PBE0-D3(BJ)/SMD//B3LYP-D4 predicts that OH⁻-induced splitting of Ti(OH)2F-OTi(OH)3 (TiO2 model cluster) at its Ti–O bond under aqueous conditions (extra explicit H2O: 3, etchant: 1 mol/L, reaction type: hydrolysis) (remark: this method missed its lab check; the change with temperature is unreliable; the metal has fewer neighbors than in many solids, so may react far more easily than its film; the metal may hold too few waters; ωB97M-V's barriers on metals are below measured ones; forms with a further bridge, which can be much lower, were left out) has a log10 of the Eyring rate per bond in s⁻¹ (80 °C, 1 mol/L of etchant) of 8.8.